Compound & Space group & Method & Result \\
\hline
orthorhombic BaPr$_4$Pt$_5$ & Cmcm & r2SCAN+rVV10 & density 11.08 g/cm3; decomposition energy ΔE$_d$ (compound minus competing phases) 37 meV atom⁻¹; total DOS at the Fermi energy 0.57 per eV per atom \\
orthorhombic Na$_2$MgSiS$_4$ & Pmn2$_1$ & PBEsol & formation energy -1.1 eV per atom \\